- Mg3InAs3 (space group C222_1): r2SCAN meta-GGA calculated Kane energy of the transition across the least direct gap 2.74 eV, calculated height of the onset of absorption above the band gap 0.09 eV